DFT results

VSSe (Cm); r2SCAN+D3(BJ); density 4.752 g/cm³; mean distance to the nearest neighbour 2.395 Å; lattice constant a 12.51 Å; lattice constant b 3.248 Å; lattice constant c 5.613 Å; β of the conventional cell 96.94 °
SrAg6F8 (R-3); r²SCAN; density 6.282 g/cm³; mean distance to the nearest neighbour 2.267 Å
SnPb₉Si₂ (P4̄m2); r²SCAN; density 7.576 g/cm³; mean distance to the nearest neighbour 2.862 Å; lattice constant a 4.676 Å; lattice constant c 20.45 Å; mean distance from the Pb site to its 4 nearest neighbours 2.925 Å
PdNi₂Cd (P4/mmm); PBEsol; density 10.33 g/cm³; mean distance to the nearest neighbour 2.662 Å; lattice constant a 3.814 Å; lattice constant c 3.713 Å; mean distance from the Cd site to its 12 nearest neighbours 2.673 Å
GaSe (F-43m); r²SCAN; density 4.341 g/cm³; mean distance to the nearest neighbour 2.644 Å; lattice constant a 6.105 Å; shortest distance from Ga to another atom 2.644 Å; vs experimental value: GaSe (hexagonal, layered): density = 5.03 g/cm³
Co2O (Pnnm); PBEsol; density 7.588 g/cm³; mean distance to the nearest neighbour 1.877 Å; lattice constant a 4.604 Å; lattice constant b 4.879 Å; lattice constant c 2.608 Å; mean distance from the O site to its 6 nearest neighbours 1.980 Å
Pt₄Cu₅Al₃ (P3m1); r²SCAN; density 12.11 g/cm³; mean distance to the nearest neighbour 2.511 Å; lattice constant a 4.217 Å; lattice constant c 10.50 Å; mean distance from the Pt site to its first shell of neighbours 2.754 Å
IrPt₂Al₄ (C2/m); r²SCAN; density 10.55 g/cm³; mean distance to the nearest neighbour 2.494 Å; lattice constant a 13.34 Å; lattice constant b 2.936 Å; lattice constant c 6.273 Å; β of the conventional cell 117.8 °
ordered SrAl₁.₅Ga₀.₅Se₄ (Pm); HSE06; density 4.168 g/cm³; mean distance to the nearest neighbour 2.517 Å; lattice constant a 6.239 Å; lattice constant b 11.08 Å; lattice constant c 6.338 Å; β of the conventional cell 119.4 °
Zr₃TaSe₈ (C2/m); r2SCAN+rVV10; density 5.964 g/cm³; mean distance to the nearest neighbour 2.636 Å
Na₂TlInBr₄ (P1̄); PBEsol; density 4.591 g/cm³; mean distance to the nearest neighbour 3.074 Å; lattice constant a 8.809 Å; lattice constant b 8.877 Å; lattice constant c 8.883 Å
AlSBr (P3m1); HSE06+D3; density 3.013 g/cm³; mean distance to the nearest neighbour 2.256 Å; lattice constant a 3.663 Å; lattice constant c 6.592 Å; shortest distance from Al to another atom 2.226 Å
Ti₅Al₄ (I4/mmm); PBEsol; density 4.017 g/cm³; mean distance to the nearest neighbour 2.711 Å; lattice constant a 9.597 Å; lattice constant c 3.117 Å; mean distance from the Al site to its 14 nearest neighbours 2.927 Å
Ti₂VW₃ (P4/mmm); r²SCAN; density 12.55 g/cm³; mean distance to the nearest neighbour 2.692 Å; lattice constant a 3.120 Å; lattice constant c 9.489 Å; mean distance from the Ti site to its 14 nearest neighbours 2.912 Å
PdGe2 (C2/m); r²SCAN; density 7.942 g/cm³; mean distance to the nearest neighbour 2.548 Å; lattice constant a 8.561 Å; lattice constant b 3.869 Å; lattice constant c 7.463 Å; β of the conventional cell 121.6 °
TiCo₄Cu (F4̄3m); PBEsol; density 8.404 g/cm³; mean distance to the nearest neighbour 2.425 Å; lattice constant a 6.498 Å; mean distance from the Ti site to its 16 nearest neighbours 2.724 Å